First-principles data

tetragonal ZnSn3O4 (P4mm, no. 99) (at 6 gigapascals) was studied in PBE+D3(BJ), where its volume change equals -13.29 %.
Within PBEsol, hexagonal ordered NiS0.5Se0.5 (P-6m2, no. 187) (at 1.5 gigapascals) is found to have a volume change of -0.992 %.
RuFe2Pd (P4/mmm) (at 8 GPa) was studied in PBEsol (remark: doubtful), where its volume change equals -3.777 %.
Within PBE, rhombohedral B6P (R-3m, no. 166) (at 4.5 gigapascals) is found to have a volume change of -2.153 %.
hexagonal GaAl2BN4 (P-6m2, no. 187) (at 2 gigapascals) was studied in PBE+D3(BJ), where its volume change equals -5.356 %.
Ga2SeS (R3m) (at 3 GPa) was studied in PBE+D3(BJ), where its volume change equals -7.059 %.
hexagonal Zr3Fe4Sb2 (P-62m, no. 189) (at 1.5 gigapascals) was studied in PBEsol, where its volume change equals -0.936 %.
Within r2SCAN, Ti3V2N5 (R-3m) (at 20 GPa) is found to have a volume change of -5.580 %.
Within r2SCAN, β-Si3N4 (at 10 gigapascals) is found to have a volume change of -3.599 %.
tetragonal ordered BaZr0.5Ti0.5O3 (P4/mmm, no. 123) (at 6 gigapascals) was studied in PBEsol, where its volume change equals -3.237 %.
Within r2SCAN+D3(BJ), tetragonal K2SrH2Br2 (P4/mmm, no. 123) (at 8 gigapascals) is found to have a volume change of -26.11 %.
Within rev-vdW-DF2, tetragonal CuGe2Zn3O6 (P4mm, no. 99) (at 1.5 gigapascals) is found to have a volume change of -2.615 %.